Computed values

| crystal | symmetry | functional | result |
|---|---|---|---|
| Cr₂Ru₅Ir | No. 38 | DFT-r2SCAN | minimum chromium–iridium bond distance d_min 2.63 angstrom; minimum chromium–ruthenium bond distance d_min 2.63 angstrom |
| Sr₂Au₂In₃ | No. 12 | DFT-r2SCAN | minimum gold–indium bond distance d_min 2.81 angstrom; minimum strontium–gold bond distance d_min 3.30 angstrom |
| PtAgZn2 | Fm-3m | DFT-r2SCAN | minimum silver–zinc bond distance d_min 2.68 angstrom; minimum platinum–zinc bond distance d_min 2.68 angstrom |
| Mo₃FeB₃ | No. 63 | DFT-r2SCAN | B–B nearest-neighbor distance 1.86 angstrom; minimum iron–boron bond distance d_min 2.10 angstrom; minimum molybdenum–boron bond distance d_min 2.30 angstrom |
| Ag₃SF₆ | No. 36 | r2SCAN+rVV10 | minimum sulfur–fluorine bond distance d_min 1.56 angstrom; minimum silver–fluorine bond distance d_min 2.32 angstrom |
| Y₂Ag₂Si₃ | No. 63 | DFT-r2SCAN | Si–Si nearest-neighbor distance 2.32 angstrom; minimum silver–silicon bond distance d_min 2.52 angstrom; minimum yttrium–silicon bond distance d_min 3.00 angstrom |
| ErPtZn | Pnma | DFT-r2SCAN | minimum platinum–zinc bond distance d_min 2.65 angstrom; minimum erbium–platinum bond distance d_min 2.86 angstrom |
| Na₃RhH₆ | No. 62 | DFT-r2SCAN | minimum rhodium–hydrogen bond distance d_min 1.64 angstrom; minimum sodium–hydrogen bond distance d_min 2.14 angstrom |
| PuCoGa | P-62m | DFT-r2SCAN | minimum cobalt–gallium bond distance d_min 2.54 angstrom; minimum plutonium–cobalt bond distance d_min 2.82 angstrom |
| YRh₃C | No. 221 | DFT-r2SCAN | minimum rhodium–carbon bond distance d_min 2.08 angstrom; minimum yttrium–rhodium bond distance d_min 2.93 angstrom |
| DyCo₆Ge₆ | No. 191 | DFT-r2SCAN | Ge–Ge nearest-neighbor distance 2.41 angstrom; minimum cobalt–germanium bond distance d_min 2.43 angstrom; minimum dysprosium–germanium bond distance d_min 2.69 angstrom |
| La₆Si₂AsTe₃ | No. 12 | r2SCAN+rVV10 | minimum lanthanum–silicon bond distance d_min 3.02 angstrom; minimum lanthanum–arsenic bond distance d_min 3.08 angstrom; minimum lanthanum–tellurium bond distance d_min 3.29 angstrom |
| Ti₂RhIrSb₂ | No. 6 | DFT-r2SCAN | minimum rhodium–antimony bond distance d_min 2.63 angstrom; minimum titanium–iridium bond distance d_min 2.64 angstrom; minimum titanium–rhodium bond distance d_min 2.64 angstrom; minimum iridium–antimony bond distance d_min 2.65 angstrom |
| TiAl3-type VPt₃ | - | DFT-r2SCAN | Pt–Pt nearest-neighbor distance 2.73 angstrom; minimum vanadium–platinum bond distance d_min 2.73 angstrom |
| Sm₂Co₅Ga₂ | No. 166 | DFT-r2SCAN | minimum cobalt–gallium bond distance d_min 2.45 angstrom; Co–Co nearest-neighbor distance 2.46 angstrom; minimum samarium–cobalt bond distance d_min 2.91 angstrom; minimum samarium–gallium bond distance d_min 3.02 angstrom |
| HgBeTe2 | P-4m2 | r2SCAN+rVV10 | minimum beryllium–tellurium bond distance d_min 2.49 angstrom; minimum mercury–tellurium bond distance d_min 2.80 angstrom |
| CuAl | No. 11 | DFT-r2SCAN | minimum copper–aluminum bond distance d_min 2.47 angstrom |
| ScHfPd2Al4 | Amm2 | DFT-r2SCAN | minimum palladium–aluminum bond distance d_min 2.50 angstrom; minimum scandium–palladium bond distance d_min 2.73 angstrom; minimum hafnium–palladium bond distance d_min 2.74 angstrom |
| SrAg₃Bi₂ | No. 12 | r2SCAN+rVV10 | Ag–Ag nearest-neighbor distance 2.78 angstrom; minimum silver–bismuth bond distance d_min 2.84 angstrom; minimum strontium–bismuth bond distance d_min 3.42 angstrom |
| LiEuLuS₃ | No. 12 | DFT-r2SCAN | minimum lithium–sulfur bond distance d_min 2.46 angstrom; minimum lutetium–sulfur bond distance d_min 2.66 angstrom; minimum europium–sulfur bond distance d_min 2.91 angstrom |
| Mg₃IrPd₂In₃ | No. 189 | DFT-r2SCAN | minimum iridium–indium bond distance d_min 2.73 angstrom; minimum palladium–indium bond distance d_min 2.76 angstrom; minimum magnesium–palladium bond distance d_min 2.89 angstrom |
| Cu₂HfS₃ | No. 11 | DFT-r2SCAN | minimum copper–sulfur bond distance d_min 2.24 angstrom; minimum hafnium–sulfur bond distance d_min 2.52 angstrom |
| Ca₃Al₂Ge₂ | No. 71 | DFT-r2SCAN | minimum aluminum–germanium bond distance d_min 2.50 angstrom; minimum calcium–germanium bond distance d_min 3.12 angstrom; minimum calcium–aluminum bond distance d_min 3.16 angstrom |
| Co₄GeAs₃ | No. 6 | DFT-r2SCAN | minimum cobalt–arsenic bond distance d_min 2.27 angstrom; minimum cobalt–germanium bond distance d_min 2.32 angstrom |
| Sr₃GaSn₂ | No. 62 | DFT-r2SCAN | minimum gallium–tin bond distance d_min 2.78 angstrom; minimum strontium–gallium bond distance d_min 3.13 angstrom; minimum strontium–tin bond distance d_min 3.38 angstrom |
| KWO2F3 | Imma | DFT-r2SCAN | minimum tungsten–oxygen bond distance d_min 1.72 angstrom; minimum tungsten–fluorine bond distance d_min 1.91 angstrom; minimum potassium–oxygen bond distance d_min 2.67 angstrom |
| EuGe₂I₆ | No. 12 | r2SCAN+rVV10 | minimum germanium–iodine bond distance d_min 2.97 angstrom; minimum europium–iodine bond distance d_min 3.19 angstrom |
| C₃₀H₃₂N₂O₂S₂Si₂ | No. 2 | r2SCAN+rVV10 | minimum hydrogen–carbon bond distance d_min 1.08 angstrom; C–C nearest-neighbor distance 1.22 angstrom; minimum nitrogen–carbon bond distance d_min 1.31 angstrom; minimum carbon–oxygen bond distance d_min 1.35 angstrom; minimum carbon–sulfur bond distance d_min 1.73 angstrom; minimum silicon–carbon bond distance d_min 1.83 angstrom |
| La5RuIn2 | Pbam | DFT-r2SCAN | minimum lanthanum–ruthenium bond distance d_min 2.70 angstrom; minimum lanthanum–indium bond distance d_min 3.31 angstrom |
| C₁₆H₈F₃I₃N₂ | No. 7 | r2SCAN+rVV10 | minimum carbon–hydrogen bond distance d_min 1.08 angstrom; minimum carbon–nitrogen bond distance d_min 1.33 angstrom; minimum carbon–fluorine bond distance d_min 1.34 angstrom; C–C nearest-neighbor distance 1.39 angstrom; minimum carbon–iodine bond distance d_min 2.08 angstrom |
| AgBiTeO₆ | No. 163 | DFT-r2SCAN | minimum tellurium–oxygen bond distance d_min 1.95 angstrom; minimum bismuth–oxygen bond distance d_min 2.13 angstrom; minimum silver–oxygen bond distance d_min 2.46 angstrom |
| CaLaFeSbO6 | P1 | r2SCAN+U | minimum antimony–oxygen bond distance d_min 1.98 angstrom; minimum iron–oxygen bond distance d_min 2.05 angstrom; minimum calcium–oxygen bond distance d_min 2.34 angstrom; minimum lanthanum–oxygen bond distance d_min 2.38 angstrom |